gas-phase reaction Si(CH3)3(N(C(CH3)(NCH3))(CH3)) → CH3NC(CH3)NCH2 + SiH(CH3)3 by ωB97M-V//PBE0-D3(BJ) (remark: not checked against measurements) => reaction enthalpy at 298 K 181.0 kJ mol⁻¹
the gas-phase reaction Mo(MeCp)(CO)2(NO) + Si(NH2)4 → Mo(NH2)(CO)2(NO) + Si(NH2)3(cyclo[C(CH3)CHCHCHCH]), second reactant: a molecular model of an amino group; surface modeled: silicon nitride by PW6B95-D3(BJ)//ωB97X-D3(BJ) (remark: not checked against measurements) => enthalpy of reaction at 298 K 274.6 kJ mol⁻¹
gas-phase reaction SiH3N(C(CH3)(NCH(CH3)2))(CH(CH3)2) → SiH3N(C(CH3)(NCH(CH3)2))(CHCH3) + CH3 by PBE0-D3(BJ) (remark: not checked against measurements) => reaction enthalpy at 298 K 299.3 kJ mol⁻¹, ΔS at 298 K and 1 bar 179 J/(mol K)
gas-phase reaction Hf(iPr)(NMe2)3 → HfH(NMe2)3 + propene by CCSD(T)//PBE0-D3(BJ) (remark: not checked against measurements) => reaction enthalpy at 298 K 96.4 kJ mol⁻¹
gas-phase reaction V(iBu)4 → VH(iBu)3 + Me2C=CH2 by r2SCAN-D4//PBE0-D3(BJ) (remark: not checked against measurements) => reaction enthalpy at 298 K 106.7 kJ mol⁻¹
the gas-phase reaction Sn(tBu)4 → SnH(tBu)3 + Me2C=CH2 by ωB97M(2)//PBE0-D3(BJ) (remark: not checked against measurements) => reaction enthalpy at 298 K 79.8 kJ mol⁻¹
gas-phase protolysis Ni(tmeda)Cl2 + HI → Ni(tmeda)ClI + HCl, tmeda: tetramethylethylenediamine by PBE0-D3(BJ)//ωB97X-D3(BJ) (remark: the same calculation in ωB97M-V missed its lab check on transition metals' reaction enthalpies) => enthalpy of reaction at 298 K -19.7 kJ mol⁻¹
the gas-phase silylation NbCl5 + SiHCl3 → Nb(SiCl3)Cl4 + HCl by ωB97M-V//ωB97X-D3(BJ) (remark: not checked against measurements) => enthalpy of reaction at 298 K 89.5 kJ mol⁻¹, ΔG_rxn (100 °C, 1 bar) 96.3 kJ mol⁻¹, ΔG_rxn (200 °C, 1 bar) 98.7 kJ mol⁻¹, ΔG_rxn (300 °C, 1 bar) 101.1 kJ mol⁻¹, ΔG_rxn (400 °C, 1 bar) 103.5 kJ mol⁻¹
the gas-phase reaction Al(N(CH3)2)2(CH3O) → AlH(N(CH3)2)2 + HCHO by CCSD(T)//PBE0-D3(BJ) (remark: not checked against measurements) => reaction enthalpy at 298 K 206.8 kJ mol⁻¹
gas-phase reaction MoH2Cp2 → MoH2Cp + Cp by RPBE//PBE0-D3(BJ) (remark: not checked against measurements; a ground state's spin is unsure) => reaction enthalpy at 298 K 425.6 kJ mol⁻¹
SiCl(CH₃)₃ + SiH₂ → CH₃Si(CH₃)₂SiH₂Cl (insertion, gas phase) by PBE0-D3(BJ)//ωB97X-D3(BJ) => enthalpy of reaction at 298 K -220.8 kJ mol⁻¹
gas-phase reaction TiCp2Me2 + H2 → TiCpHMe2 + CpH by r2SCAN-D4//PBE0-D3(BJ) (remark: not checked against measurements) => reaction enthalpy at 298 K 167.5 kJ mol⁻¹
homogeneous gas reaction in which TaI₅ and Al(C₂H₅)₃ swap ligands to yield Ta(C₂H₅)I₄ and Al(C₂H₅)₂I by PBE0-D3(BJ)//ωB97X-D3(BJ) (remark: not checked against measurements) => enthalpy of reaction at 298 K -49.1 kJ mol⁻¹
gas-phase reaction Sn(OiPr)2 → Sn(OH)(OiPr) + propene by ωB97M(2)//PBE0-D3(BJ) (remark: not checked against measurements) => reaction enthalpy at 298 K 62.1 kJ mol⁻¹
gas-phase reaction cyclo[C(CH3)(SiCl3)CHCHCHCH] → cyclo[C(CH2)CHCHCHCH] + SiHCl3 by CCSD(T)//PBE0-D3(BJ) (remark: not checked against measurements) => reaction enthalpy at 298 K 129.6 kJ mol⁻¹
the gas-phase oxygen transfer Ir(EtCp) + N2O → IrO(EtCp) + N2 by r2SCAN-D4//ωB97X-D3(BJ) (remark: the same calculation in ωB97M-V missed its lab check on transition metals' reaction enthalpies; strong spin-orbit coupling is left out) => enthalpy of reaction at 298 K -463.4 kJ mol⁻¹
gas-phase oxidative addition MoCp(CO)(NO) + CH3OH → MoH(CH3O)Cp(CO)(NO) by r2SCAN-D4//ωB97X-D3(BJ) (ωB97X-V for some structures) (remark: the same calculation in ωB97M-V missed its lab check on transition metals' reaction enthalpies) => enthalpy of reaction at 298 K -103.8 kJ mol⁻¹
gas-phase reaction InMe2(NHiPr) → InMe2(NH2) + propene by ωB97M(2)//PBE0-D3(BJ) (remark: not checked against measurements) => reaction enthalpy at 298 K 67.1 kJ mol⁻¹
gas-phase reaction MoCp2H2 + NH3 → MoCpH2(NH2) + CpH by ωB97M-V//PBE0-D3(BJ) (remark: not checked against measurements; a ground state's spin is unsure) => reaction enthalpy at 298 K 217.3 kJ mol⁻¹, Gibbs free energy change of the reaction at 298 K and 1 bar 198 kJ mol⁻¹, Gibbs free energy change of the reaction at 500 K and 1 bar 185 kJ mol⁻¹, Gibbs free energy change of the reaction at 700 K and 1 bar 171 kJ mol⁻¹
gas-phase reaction MoH2Cp2 + SiH3NHSiH3 → MoH(N(SiH3)2)Cp2 + H2, second reactant: a molecular model of an imide bridge; surface modeled: silicon nitride by PW6B95-D3(BJ)//ωB97X-D3(BJ) (remark: not checked against measurements) => enthalpy of reaction at 298 K -1.6 kJ mol⁻¹
gas-phase reaction PH3 + HF → PH2F + H2 by CCSD(T)//PBE0-D3(BJ) => reaction enthalpy at 298 K 15.7 kJ mol⁻¹
gas-phase reaction SiI3OCH(CH3)2 → SiI2OCH(CH3)2 + I by ωB97M-V//PBE0-D3(BJ) (remark: not checked against measurements) => reaction enthalpy at 298 K 285.4 kJ mol⁻¹
the gas-phase reaction Co(CH2CHCH2)(CO)3 → Co(CO)3 + CH2CHCH2 by ωB97M-V//PBE0-D3(BJ) (remark: not checked against measurements; unsure, as CCSD(T) disagrees) => reaction enthalpy at 298 K 208.6 kJ mol⁻¹
gas-phase abstraction pathway from RhF₆ + CH₃ to RhF₅ + CH₃F by ωB97M-V//ωB97X-D3(BJ) (remark: this method missed its lab check on transition metals' reaction enthalpies) => enthalpy of reaction at 298 K -316.1 kJ mol⁻¹, ΔG_rxn (100 °C, 1 bar) -328.1 kJ mol⁻¹, ΔG_rxn (200 °C, 1 bar) -330.7 kJ mol⁻¹, ΔG_rxn (300 °C, 1 bar) -332.9 kJ mol⁻¹, ΔG_rxn (400 °C, 1 bar) -334.8 kJ mol⁻¹